Simulation summary

* 4H-SiC (space group P63mc), Ru on Si's site, 4H polytype, hexagonal (h) Si site, charge +1, 1 unpaired electron, no free-carrier scattering, 1e20 defects/cm³: PBEsol (partly with r2SCAN force constants) + T-matrix and Boltzmann transport (remark: the same calculation in r2SCAN missed its lab check on dopants that give free carriers; the defect's scattering is probably a little low; leaves out scattering by the defect's spin or reorientation; rough, as its electronic state depends on the k-points; the force constants are rough; sensitive to a small gap between the defect's levels) lattice thermal conductivity perpendicular to the c axis at 300 K 160 W m⁻¹ K⁻¹, κ$_{ph}$(300 K) along c 142 W m⁻¹ K⁻¹
* zinc-blende ZnS(110) bearing a full H$_{2}$S layer (one per top Zn) that is one-third dissociated to SH and H, reaction S-H* + TiCl4 → S-TiCl3* + HCl (first ligand exchange), 1.22 nm² cell: transition-state theory on ωB97M-V//r2SCAN+rVV10 (remark: r2SCAN+rVV10 missed its lab check on barriers; the reference surface relaxed to a lower form) log k (base 10, s⁻¹) referenced to the adsorbed state, T = 300 °C 5.3, log k (base 10, s⁻¹) referenced to the adsorbed state, T = 400 °C 6.3
* reaction CH3OH* → CH3* + OH* on Ru(0001) precovered with 2.9 tmm per nm², 1.02 nm² cell, tmm: trimethylenemethane: rev-vdW-DF2 (remark: not checked against measurements) reaction energy at infinite separation of the adsorbed species -0.55 eV
* hexagonal zinc oxide (space group P6$_{3}$mc, hexagonal), wurtzite structure, in compression along [2-1-10], other stresses relaxed: r²SCAN (remark: past the first instability in r2SCAN) compressive true stress σ$_{true}$ at 26% compressive strain 72.4 GPa, compressive true stress σ$_{true}$ at 28% compressive strain 88.1 GPa, compressive true stress σ$_{true}$ at 30% compressive strain 106.5 GPa
* the aqueous cleavage of the Ga-As bond of Ga(OH)2(H2O)-AsH2 (a cluster model of GaAs) by HF, 4 further explicit waters, etchant at 1 mol/L, a path on which the metal first binds the new group: PBE0-D3(BJ)/SMD//B3LYP-D4 (remark: this method missed its lab check; includes the metal's uptake of water; the metal may hold too few waters) G$_{rel}$ of the reactant complex (RC) at 25 °C, with the infinitely separated reactants set to zero -13.1 kJ mol⁻¹, G(TS1) − G(separated reactants) for Ga–F formation at 25 °C 22.2 kJ mol⁻¹, Gibbs free energy of the first intermediate (bond intact, new non-water ligand on the metal) relative to the separated reactants at 25 °C -35.2 kJ mol⁻¹, free energy of the hydrogen-transfer transition state TS2 with respect to the isolated reactants at 25 °C 35.4 kJ mol⁻¹, G(INT2) − G(separated reactants) at 25 °C (bond intact, new non-aqua ligand on the metal) 6.3 kJ mol⁻¹, G$_{rel}$ of the product complex (25 °C, reference: infinitely separated reactants) -9.9 kJ mol⁻¹
* amorphous HfO2 with 6.7 F per nm², F atom (bonded to Mo, and to Hf of the surface; one of 3 alike) of intact adsorbed MoF6, coverage 0.84 per nm²: r2SCAN ΔSCF on r2SCAN+rVV10 geometries (remark: its lab check passed, but had no case like this; one small patch, and a learned potential made the glass; the surface is metastable, as it has a lower form; a bond of the surface opens) F 1s binding energy (referenced to the vacuum level of the adsorbate-free surface, calibrated to one measured line) 690.66 eV
* a-In-Zn-O (cation ratio In:Zn = 1:3), H atom (of a hydroxyl; nearest O at 1.033 and 1.47 Å; its O has Zn at 1.99 Å (which has 4 O), Zn at 1.99 Å (4 O), Zn at 1.99 Å (4 O)) at interstitial H (charge +1; as a hydroxyl; nearest metals Zn at 2.4 Å, Zn at 2.4 Å, Zn at 2.5 Å, Zn at 2.5 Å and In at 3.0 Å): r²SCAN (remark: such values missed their lab check, which had only other elements; a learned potential made the glass; includes a lasting rearrangement of the glass) ²H quadrupolar coupling constant (C_Q) 0.127 MHz, quadrupolar asymmetry 0.12
* (100)-oriented HfF$_{4}$ surface, reaction Hf(OH)3* + F* → Hf vacancy + HfF(OH)3(g) at a top Hf atom (originally bonded to 6 F), 1.52 nm² cell: ωB97M-V//r2SCAN+rVV10 (remark: not checked against measurements) desorption energy of the volatile etch product 4.48 eV
* amorphous In-Ga-Zn oxide (In:Ga:Zn = 1:1:4), O atom (bonded to 1 In and 2 Ga at 1.83 to 2.18 Å), defect-free, quenched sample 6: r2SCAN with semicore states (remark: such values missed their lab check; a learned potential made the glass) ¹⁷O quadrupolar coupling constant C_Q 4.29 MHz
* Zr single atom + V_Se(top) in free-standing InSe monolayer: r2SCAN+rVV10 (remark: this method missed its lab check) E$_{b}$ at the lowest-energy site, relative to the free atom (positive = bound) 5.31 eV, energy at the penetration transition state, referenced to the free atom -3.57 eV, relative energy of the deepest site (zero: Zr atom in its bulk) 0.65 eV, E$_{f}$ of the penetration transition state (μ_Zr = bulk Zr) 2.39 eV, energy at the most stable site relative to an adatom on the pristine sheet -3.46 eV, energy relative to an adatom on the pristine sheet at the transition state for passing through -1.72 eV
* hexagonal gallium nitride, F$_\text{i}$-Sc$_\text{Ga}$ pair, net spin 1 μB at charge 0 and 0 μB at charge -1: HSE06 + one-dimensional multiphonon theory (remark: one charge is never the lowest (negative U); from an extrapolated curve; other routes probably dominate; such values missed their lab check badly, and real capture can be far faster) direct multiphonon hole capture cross-section at 300 K, charge state -1 5.7e-17 cm², direct multiphonon hole capture cross-section at 150 K, charge state -1 8.9e-18 cm², direct multiphonon hole capture cross-section at 450 K, charge state -1 1.2e-16 cm², hole capture coefficient C$_{p}$ at 300 K by direct multiphonon capture, initial charge state -1 5.7e-10 cm³/s, activation energy of the hole capture cross section near 300 K for charge state -1 0.06 eV
* tetragonal AlInP$_{2}$ (space group P$\bar{4}$m2, tetragonal), Sn$_\text{P}$ defect: r2SCAN with HSE06 band edges (remark: a charge may not be stable; this method missed its lab check) transition level ε(+/2+) measured from the VBM 0.05 eV, transition level ε(+/2+) measured down from the CBM 2.21 eV